First-principles data

[OFR2] KMgSbBr5Cl [P1, no. 1]: mixing energy relative to KMgSbCl6 and KMgSbBr6 in the P312 structure = -0.462 meV atom⁻¹